formula	case	theory	remark	result
TiN(111) terminated by a full O overlayer where the next N plane would sit, with one H per three O	bis(acetylacetonato)dicarbonylruthenium adsorbed, slab cell with a surface area of 1.62 nm²	r2SCAN+rVV10	not checked against measurements	ΔE_ads for the molecularly adsorbed state (negative = stable) -1.07 eV
bare iridium(111)	reaction Hf(NMe2)4 → C8H23HfN4* + H* (by C-H scission; Hf(NMe2)4 = tetrakis(dimethylamido)hafnium) at a full inhibitor layer of (dimethylamino)trimethylsilane (bound by SiMe3(NMe2) → SiC5H14N* + ½ H2; 1.9 per nm²), less one molecule per cell,, 1.59 nm² supercell, gas pressure 10 Pa	transition-state theory on rev-vdW-DF2//r2SCAN+rVV10	not checked against measurements; assumes that the H is carried off; with estimated vibrations	log10(net TOF / s⁻¹) at 150 °C, without competing reactions 3.3; log10(net TOF / s⁻¹) at 250 °C, without competing reactions 4.1; log10(net TOF / s⁻¹) at 350 °C, without competing reactions 4.0
a-MoO3 surface (4.1 OH nm⁻²) representing the native oxide of molybdenum	reaction O-[C4H12NSi]* + HfCl4 → O-HfCl3* + [C4H12NSi]Cl at a full inhibitor layer of bis(dimethylamino)dimethylsilane (bound by SiMe2(NMe2)2 + H* → SiC4H12N* + C2H7N; 2.0 per nm²), 1.46 nm² supercell, gas pressure 10 Pa	transition-state theory on r2SCAN+rVV10	not checked against measurements; an unconfirmed saddle; one patch of a glass that a learned potential made; with estimated vibrations	log10(net TOF / s⁻¹) at 150 °C, without competing reactions -1.6; log10(net TOF / s⁻¹) at 250 °C, without competing reactions -1.2; log10(net TOF / s⁻¹) at 350 °C, without competing reactions -1.1
clean (001) surface of C54-type TiSi2	tricarbonyl(trimethylenemethane)ruthenium adsorbed on a full inhibitor layer of bis(dimethylamino)dimethylsilane (bound by SiMe2(NMe2)2 → SiC4H12N* + C2H6N*; 1.3 per nm²), slab cell with a surface area of 1.57 nm²	r2SCAN+rVV10	the adsorbed molecule has taken so much charge that it has all but reacted; the slab has a lower form	nearest-neighbor distance from the molecule's C to surface Si 1.94 Å; precursor Ru height above the top non-hydrogen atom of the undisturbed layer -1.0 Å; net charge of the adsorbed molecule by Bader charge analysis -4.12 e
bare tungsten(110)	reaction MoO2Br2 → MoO2Br* + Br* at a full inhibitor layer of bis(dimethylamino)dimethylsilane (bound by SiMe2(NMe2)2 → SiC4H12N* + C2H6N*; 1.3 per nm²), less one molecule per cell,, slab cell with a surface area of 1.48 nm²	optB88-vdW//r2SCAN+rVV10	not checked against measurements; other bonds change too	reaction energy before product desorption, relative to the separated reactants -4.68 eV
adsorbate-free Si0.5Ge0.5(100) with p(2×2) dimer buckling	Si3H8 adsorbed, 1.22 nm² supercell, gas pressure 10 Pa	transition-state theory on optB88-vdW//r2SCAN+rVV10	not checked against measurements; one random arrangement of the alloy	log10 θ_mol,eq (fractional, non-reactive) at 250 °C -5.4
bare platinum(111)	reaction [C5H4N]* + MoCl5 → Cl* + [C5H4N]MoCl4* at a full inhibitor layer of pyridine (bound by pyridine → C5H4N* + ½ H2; 4.2 per nm²), slab cell with a surface area of 1.67 nm²	r2SCAN+rVV10	not checked against measurements	reaction energy before product desorption, relative to the separated reactants -0.90 eV
SiOCH, modeled as methylated amorphous SiO2 with 2.8 Si-CH3 and 1.4 OH per nm²	reaction O-H* + CoCp(CO)2 → O-Co(CO)2* + CpH (CoCp(CO)2 = dicarbonyl(cyclopentadienyl)cobalt) at a full inhibitor layer of acetic acid (bound by AcOH + OH* → C2H3O2* + H2O; 0.7 per nm²), slab cell with a surface area of 1.45 nm²	ωB97M-V//r2SCAN+rVV10	not checked against measurements; one patch of a glass that a learned potential made; the slab may have a lower form	TS energy relative to separated reactants 2.20 eV; Ea from the adsorbed state 3.02 eV; change in transition-state energy on inhibition, inhibited minus uninhibited, most favourable site on each surface 1.01 eV; reaction energy before product desorption, relative to the separated reactants 1.16 eV; ΔEr for non-interacting reactants going to non-interacting products 2.00 eV
amorphous HfO2 with 6.7 OH per nm²	methoxo(methyl)bis(methylcyclopentadienyl)hafnium adsorbed on a full inhibitor layer of ethanol (bound by EtOH + OH* → C2H5O* + H2O; 5.9 per nm²), 1.19 nm² cell	HSE06-D3(BJ)//r2SCAN+rVV10	not checked against measurements; one patch of a glass that a learned potential made	ΔE_ads for the molecularly adsorbed state (negative = stable) -0.91 eV
bare ruthenium(0001)	bis(cyclopentadienyl)dimethylhafnium adsorbed on a full inhibitor layer of trimethoxy(propyl)silane (bound by Si(nPr)(OMe)3 → SiC6H15O3* + ½ H2; 1.9 per nm²), 1.57 nm² supercell, gas pressure 10 Pa	transition-state theory on r2SCAN+rVV10	not checked against measurements; with estimated vibrations	log10 θ_mol,eq (fractional, non-reactive) at 250 °C -8.2
bare Cu(111)	tricarbonyl(trimethylenemethane)ruthenium adsorbed on a full inhibitor layer of p-toluidine (bound by toluidine → C7H8N* + ½ H2; 4.0 per nm²), 1.48 nm² cell, gas at 10 Pa	transition-state theory on r2SCAN+rVV10	not checked against measurements; with estimated vibrations	log10 θ_mol,eq (fractional, non-reactive) at 250 °C -10.3
a-InGaZnO4 with a surface OH coverage of 6.9 per nm²	MoOCl4 adsorbed, slab cell with a surface area of 1.16 nm²	r2SCAN+rVV10	includes a rearrangement of the surface; one patch of a glass that a learned potential made; the adsorbed molecule has a nearly broken bond; the slab has a lower form	adsorption-induced dipole moment per cell, positive if its positive end points away from the surface -0.67 e Å; zero-point correction to the adsorption energy, ΔE_ZPE 0.03 eV; ΔS_ads (harmonic, 250 °C, 1 bar) -187 J/(mol K)